Calculated properties

## IrPTe in No. 31
r2SCAN shifted to the HSE06 gap results
calculated absorption threshold measured from the band-gap energy: 0.94 eV
direct absorption onset at α = 10 μm⁻¹: 2.19 eV
α at 589 nm (direct transitions only): 6.5 per μm
photovoltaic efficiency limit of a 0.5 μm film from direct optical transitions: 10.1 %

## Pm6ReO12 in R-3
r2SCAN shifted to the HSE06 gap results
remark: 4f levels left out
calculated absorption threshold measured from the band-gap energy: 0.09 eV
direct absorption onset at α = 10 μm⁻¹: 3.93 eV
α at 589 nm (direct transitions only): 0.00 per μm
photovoltaic efficiency limit of a 0.5 μm film from direct optical transitions: 7.5 %

## TaVBr6 in P-31m
r2SCAN+U+rVV10 shifted to the HSE06 gap results
calculated absorption threshold measured from the band-gap energy: 1.20 eV
direct absorption onset at α = 10 μm⁻¹: 2.83 eV
α at 589 nm (direct transitions only): 0.92 per μm
photovoltaic efficiency limit of a 0.5 μm film from direct optical transitions: 15.1 %

## K2Rh2NpS6 in No. 12
r2SCAN shifted to the HSE06 gap results
calculated absorption threshold measured from the band-gap energy: 0.18 eV
direct absorption onset at α = 10 μm⁻¹: 2.65 eV
α at 589 nm (direct transitions only): 0.00 per μm
photovoltaic efficiency limit of a 0.5 μm film from direct optical transitions: 15.4 %

## CaSn4Se5 in Immm
r2SCAN+rVV10 shifted to the HSE06 gap results
calculated absorption threshold measured from the band-gap energy: 0.27 eV
direct absorption onset at α = 10 μm⁻¹: 1.26 eV
α at 589 nm (direct transitions only): 60 per μm
photovoltaic efficiency limit of a 0.5 μm film from direct optical transitions: 4.2 %

## TiTe5 in No. 8
r2SCAN shifted to the HSE06 gap + SOC results
calculated absorption threshold measured from the band-gap energy: 0.21 eV
direct absorption onset at α = 10 μm⁻¹: 0.74 eV
α at 589 nm (direct transitions only): 62 per μm
photovoltaic efficiency limit of a 0.5 μm film from direct optical transitions: 2.7 %

## CsPb in No. 142
r2SCAN shifted to the HSE06 gap results
calculated absorption threshold measured from the band-gap energy: 0.17 eV
direct absorption onset at α = 10 μm⁻¹: 1.45 eV
α at 589 nm (direct transitions only): 44 per μm
photovoltaic efficiency limit of a 0.5 μm film from direct optical transitions: 25.1 %

## Ba3YSb3 in No. 15
r2SCAN+rVV10 shifted to the HSE06 gap results
calculated absorption threshold measured from the band-gap energy: 0.28 eV
direct absorption onset at α = 10 μm⁻¹: 1.62 eV
α at 589 nm (direct transitions only): 29 per μm
photovoltaic efficiency limit of a 0.5 μm film from direct optical transitions: 19.9 %

## CsThTe2Br in No. 11
r2SCAN+rVV10 shifted to the HSE06 gap results
calculated absorption threshold measured from the band-gap energy: 0.21 eV
direct absorption onset at α = 10 μm⁻¹: 2.78 eV
α at 589 nm (direct transitions only): 0.00 per μm
photovoltaic efficiency limit of a 0.5 μm film from direct optical transitions: 11.6 %

## FrMoCl6 in No. 15
r2SCAN+U+rVV10 shifted to the HSE06 gap results
calculated absorption threshold measured from the band-gap energy: 0.24 eV
direct absorption onset at α = 10 μm⁻¹: 2.24 eV
α at 589 nm (direct transitions only): 4.9 per μm
photovoltaic efficiency limit of a 0.5 μm film from direct optical transitions: 22.2 %

## EuReH9 in No. 194
r2SCAN shifted to the HSE06 gap results
calculated absorption threshold measured from the band-gap energy: 0.03 eV
direct absorption onset at α = 10 μm⁻¹: 2.79 eV
α at 589 nm (direct transitions only): 0.00 per μm
photovoltaic efficiency limit of a 0.5 μm film from direct optical transitions: 12.7 %

## IrICl2 in No. 2
r2SCAN+rVV10 shifted to the HSE06 gap results
calculated absorption threshold measured from the band-gap energy: 0.18 eV
direct absorption onset at α = 10 μm⁻¹: 3.10 eV
α at 589 nm (direct transitions only): 0.00 per μm
photovoltaic efficiency limit of a 0.5 μm film from direct optical transitions: 6.8 %

## MgMn2SnO6 in R3
r2SCAN+U shifted to the HSE06 gap results
calculated absorption threshold measured from the band-gap energy: 0.14 eV
direct absorption onset at α = 10 μm⁻¹: 1.91 eV
α at 589 nm (direct transitions only): 40 per μm
photovoltaic efficiency limit of a 0.5 μm film from direct optical transitions: 24.8 %

## MnZrS4 in No. 10
r2SCAN+rVV10 shifted to the HSE06 gap results
calculated absorption threshold measured from the band-gap energy: 0.48 eV
direct absorption onset at α = 10 μm⁻¹: 1.50 eV
α at 589 nm (direct transitions only): 29 per μm
photovoltaic efficiency limit of a 0.5 μm film from direct optical transitions: 15.8 %

## LiCuO2 in C2/m
r2SCAN shifted to the HSE06 gap results
calculated absorption threshold measured from the band-gap energy: 0.50 eV
direct absorption onset at α = 10 μm⁻¹: 3.18 eV
α at 589 nm (direct transitions only): 0.00 per μm
photovoltaic efficiency limit of a 0.5 μm film from direct optical transitions: 5.2 %

## Fe4O5F3 in No. 2
r2SCAN+U shifted to the HSE06 gap results
calculated absorption threshold measured from the band-gap energy: 0.38 eV
direct absorption onset at α = 10 μm⁻¹: 1.75 eV
α at 589 nm (direct transitions only): 14 per μm
photovoltaic efficiency limit of a 0.5 μm film from direct optical transitions: 21.9 %

## RbTlWCl6 in P-31c
r2SCAN+U+rVV10 shifted to the HSE06 gap results
calculated absorption threshold measured from the band-gap energy: 1.11 eV
direct absorption onset at α = 10 μm⁻¹: 3.29 eV
α at 589 nm (direct transitions only): 0.00 per μm
photovoltaic efficiency limit of a 0.5 μm film from direct optical transitions: 7.6 %

## Bi2O2IBr in No. 99
r2SCAN shifted to the HSE06 gap + SOC results
calculated absorption threshold measured from the band-gap energy: 0.54 eV
direct absorption onset at α = 10 μm⁻¹: 2.97 eV
α at 589 nm (direct transitions only): 0.00 per μm
photovoltaic efficiency limit of a 0.5 μm film from direct optical transitions: 11.4 %

## BaLaAgSe3 in Pnma
r2SCAN+rVV10 shifted to the HSE06 gap results
calculated absorption threshold measured from the band-gap energy: 0.24 eV
direct absorption onset at α = 10 μm⁻¹: 3.07 eV
α at 589 nm (direct transitions only): 0.050 per μm
photovoltaic efficiency limit of a 0.5 μm film from direct optical transitions: 14.7 %

## Ba2LaWO6 in No. 14
r2SCAN+U shifted to the HSE06 gap results
calculated absorption threshold measured from the band-gap energy: 0.72 eV
direct absorption onset at α = 10 μm⁻¹: 1.67 eV
α at 589 nm (direct transitions only): 0.070 per μm
photovoltaic efficiency limit of a 0.5 μm film from direct optical transitions: 7.8 %

## Li3LaY2Se6 in No. 12
r2SCAN shifted to the HSE06 gap results
calculated absorption threshold measured from the band-gap energy: 0.96 eV
direct absorption onset at α = 10 μm⁻¹: 3.48 eV
α at 589 nm (direct transitions only): 0.00 per μm
photovoltaic efficiency limit of a 0.5 μm film from direct optical transitions: 1.6 %

## epsilon-In2S3
r2SCAN shifted to the HSE06 gap results
calculated absorption threshold measured from the band-gap energy: 0.48 eV
direct absorption onset at α = 10 μm⁻¹: 3.18 eV
α at 589 nm (direct transitions only): 2.4 per μm
photovoltaic efficiency limit of a 0.5 μm film from direct optical transitions: 19.9 %

## InUBr6 in No. 12
r2SCAN+rVV10 shifted to the HSE06 gap results
calculated absorption threshold measured from the band-gap energy: 0.02 eV
direct absorption onset at α = 10 μm⁻¹: 1.68 eV
α at 589 nm (direct transitions only): 20 per μm
photovoltaic efficiency limit of a 0.5 μm film from direct optical transitions: 31.2 %

## C10H9ClO2 in No. 2
r2SCAN+rVV10 shifted to the HSE06 gap results
calculated absorption threshold measured from the band-gap energy: 0.06 eV
direct absorption onset at α = 10 μm⁻¹: 3.56 eV
α at 589 nm (direct transitions only): 0.00 per μm
photovoltaic efficiency limit of a 0.5 μm film from direct optical transitions: 1.0 %